{"compound": "Nb4N3", "space_group": "#139", "system": "Mo impurity, chemical potentials bounded by the elemental phases or spontaneous vacancy formation, competing compounds not considered", "method": "RPBE on r2SCAN geometries", "remark": "the same calculation in r2SCAN missed its lab check", "Nb-rich equilibrium activation enthalpy of diffusion via V_Nb, with its most stable site as the zero of energy [eV]": 4.76, "equilibrium activation energy for diffusion by the Nb vacancy mechanism, relative to its most stable site (N-rich limit) [eV]": 3.39}